Simulation summary

(100) tetragonal ZnTe surface (P42/mnm), thickness t = 7.4 Å
functional: r2SCAN
ionization energy: 5.35 eV
expt.: ZnTe (F-43m): ionisation energy 5.79 eV

Ga5N2P3 (Imm2), (100) surface, 7.1 Å film
functional: LDA
ionization energy: 5.58 eV